Computed values

ordered Si₀.₅Ge₀.₅ in Pmm2 (+1.6% biaxial strain in the (001) plane) was studied in GFN1-xTB (tight binding), where its volume equals 23.5 Å³ per atom.
Within GGA-PBE, PbGe₂C in P3m1 is found to have a N(E) within ~0.2 eV of EF of 0.453 states/eV per atom and a mean magnitude of the group velocity on the Fermi surface of 5.655 10⁵ m/s.
fluorite-type SrCl2 in Fm-3m (+1.5% shear strain between [110] and [001]) was studied in MACE-MPA-0+D3(BJ) (machine-learned potential), where its strain energy Es equals 0.198 meV per atom and its shear stress σs equals 0.151 GPa.
Within LDA, PbPd3Se4 in Pmmm is found to have a ρ of 7.487 g cm⁻³, a mean nearest-neighbour distance of 2.463 Å, an a of 3.629 Å, a unit-cell parameter b of 3.750 Å, a unit cell dimension c of 13.73 Å and a mean first-shell distance ⟨R⟩ for the Se site of 2.409 Å.
cubic perovskite TiBaO₃ (+3% uniaxial strain along [001]) was studied in GGA-PBEsol (remark: doubtful), where its hole conductivity effective mass (directional harmonic mean) equals 1.140 m₀.
Ga₃O₄Cl in P4/mmm was studied in GGA-PBEsol, where its formation energy from the elements equals -1.34 eV/atom.
Within GGA-PBEsol, γ-Ca2SiO4 in Pnma is found to have a longest Si bond length in the first coordination shell of 1.666 Å.
Within GGA-PBE, Zr2VN3 in C2/m is found to have a volume of 11.4 Å³ per atom.